Computed values

## Au3AgSn3 (R-3), (0001) surface, 11.5 Å film
HSE06 results
remark: doubtful
electronic density of states near the Fermi level (within about 0.2 eV): 0.308 states/eV per atom